## C16H10ZnN4O2 in P-1, -1.2% uniaxial strain along [100]
SevenNet-l3i5+D3(BJ) (machine-learned potential) results
strain energy: 0.047 meV atom⁻¹
axial stress under uniaxial loading (tensile positive): -0.092 GPa